{"formula": "In₂O₃", "sg": "C2/m, no. 12", "case": "external pressure of 15 GPa", "xc": "DFT (PBEsol)", "mean electron effective mass [m_e]": 0.16, "measured": "In2O3 (Ia-3) at ambient pressure: electron mass = 0.3 m_e (crystalline)"}
{"formula": "C₃H₁₂AlN", "sg": "R3m, no. 160", "case": "+2.4% (112̄0) biaxial strain", "xc": "r2SCAN+D3(BJ)", "mean electron effective mass [m_e]": 1.54}
{"formula": "W₂Mo₂SSe₇", "sg": "P3m1, no. 156", "case": "+1% (0001) biaxial strain", "xc": "DFT (PBEsol)", "mean electron effective mass [m_e]": 0.65}
{"formula": "PbC₂O₄", "sg": "C2/c, no. 15", "case": "+1.6% equibiaxial strain in (010), other strain components zero", "xc": "vdW-DF2", "remark": "doubtful", "mean electron effective mass [m_e]": 3.26}
{"formula": "In₄BP₃As₂", "sg": "Imm2, no. 44", "xc": "revTPSS", "remark": "doubtful: the gap is so narrow that the bands may be inverted", "mean electron effective mass [m_e]": 0.25}
{"formula": "tetragonal zircon BiVO4", "sg": "I41/amd", "case": "-2.4% biaxial strain in the (001) plane", "xc": "DFT (PBEsol)", "mean electron effective mass [m_e]": 1.00}
{"formula": "CCl4", "sg": "Fdd2", "xc": "PBEsol+D3", "mean electron effective mass [m_e]": 2.30}
{"formula": "Bi₂Te₃", "sg": "P3̄m1, no. 164", "case": "+1% (0001) biaxial strain", "xc": "rev-vdW-DF2", "mean electron effective mass [m_e]": 0.10, "measured": "unstrained Bi2Te3 (tetradymite, R-3m): electron mass = 0.58 m_e (density-of-states)"}
{"formula": "C₆H₃I₂NO₃", "sg": "P1̄, no. 2", "xc": "DFT-LDA", "mean electron effective mass [m_e]": 3.94}
{"formula": "Ba3V2O8", "sg": "R-3m", "xc": "HSE06 hybrid DFT", "mean electron effective mass [m_e]": 1.78}
{"formula": "CaOF", "sg": "C2/m, no. 12", "case": "+2.4% (001) biaxial strain", "xc": "HSE06 hybrid DFT", "mean electron effective mass [m_e]": 0.95}
{"formula": "CsK₂MnO₄", "sg": "I4̄2m, no. 121", "xc": "DFT (PBEsol)", "remark": "doubtful", "mean electron effective mass [m_e]": 2.32}
{"formula": "InSc₂Al₄N₇", "sg": "R3m, no. 160", "case": "+2% (0001) biaxial strain", "xc": "r2SCAN meta-GGA", "mean electron effective mass [m_e]": 0.37}
{"formula": "B8P6SbAs", "sg": "Amm2", "case": "-3.6% uniaxial strain along [001]", "xc": "GFN1-xTB (tight binding)", "mean electron effective mass [m_e]": 0.51}
{"formula": "Ga₂SeS", "case": "2D sheet", "xc": "LDA+SOC", "mean electron effective mass [m_e]": 0.18}
{"formula": "NaAg₂AlF₆", "sg": "Fm3̄m, no. 225", "xc": "PBEsol+D3(BJ)", "mean electron effective mass [m_e]": 0.46}
{"formula": "CsBrF₂", "sg": "R3̄m, no. 166", "xc": "DFT (PBEsol)", "mean electron effective mass [m_e]": 1.18}
{"formula": "K2TlPO4", "sg": "Imm2", "case": "-1.5% biaxial strain in the (001) plane", "xc": "r2SCAN meta-GGA", "mean electron effective mass [m_e]": 1.10}
{"formula": "Ge2H12B2N2", "sg": "P21/c", "xc": "TASK", "mean electron effective mass [m_e]": 0.81}
{"formula": "KHgTlCl₆", "sg": "P312, no. 149", "xc": "r2SCAN+SOC", "mean electron effective mass [m_e]": 0.79}
{"formula": "CAsF5N2OSe2", "sg": "P21/c", "xc": "HISS", "mean electron effective mass [m_e]": 5.06}
{"formula": "Ge₂H₆O₂S", "sg": "Cmcm, no. 63", "case": "-0.75% uniaxial deformation along [010]", "xc": "HSE06+D3", "mean electron effective mass [m_e]": 0.77}
{"formula": "SiH₈", "sg": "I4̄m2, no. 119", "xc": "DFT-LDA", "mean electron effective mass [m_e]": 0.57}
{"formula": "BeHg₃S₄", "sg": "P4̄3m, no. 215", "case": "+2.4% equibiaxial strain in (001), other strain components zero", "xc": "DFT (PBEsol)", "mean electron effective mass [m_e]": 0.07}